DFT results

Within HISS, an O vacancy near the interface of SiO2 on the polar faces of GaN (3.0 Å into the amorphous SiO2 from interface 1, the Ga face, (0001), of GaN against SiO2, total charge 0, reaction: among the atoms of Si-Si + a free H atom, a step that breaks Ga-O and forms Si-H) (remark: one path at one site in one model; not checked against measurements) is found to have a FS energy w.r.t. neutral site + H atom at infinite separation of -1.74 eV.